Task: estimate the HSE06 on r²SCAN geometries result for the P-4m2 phase of GaAlAs2 in which carbon substitutes for 12.5% of the gallium atoms (1.4×10²¹ dopants per cm³) (ordered alloy, neutral dopants in a periodic supercell, undoped r2SCAN lattice parameters, without SOC) (remark: not checked against measurements; its carriers are neither clearly free nor bound).
Answer: height of the zone-center valley above the bottom of the conduction band in the pure host 0.049 eV and energy of the conduction valley at 0.94 of the way from Γ to M relative to the band edge in the undoped host 0.254 eV

Q: What does DFT-r2SCAN give for GaAlAs2 (P-4m2) doped with silicon to 6.8×10²⁰ cm⁻³ (6.25% of the aluminum sites) (ordered alloy, neutral dopants in a periodic supercell, undoped r2SCAN lattice parameters, without SOC) (remark: not checked against measurements)?
A: The height of the zone-center valley above the bottom of the conduction band in the pure host is 0.074 eV, the change in Γ-valley energy upon doping, measured from the conduction band edge is -0.030 eV, the energy of the conduction valley at 0.94 of the way from Γ to M relative to the band edge in the undoped host is 0.304 eV and the change in the conduction valley energy at 0.94 of the Γ→M path relative to the band edge due to doping is 0.002 eV.